Simulation summary

tetragonal HfZr2SiO8 [I-42m, #121]; RPA@r²SCAN; formation energy from the elements -3.5 eV/atom
Sr2MgAg [R3m]; DFT-r2SCAN; volume 39 Å^3/atom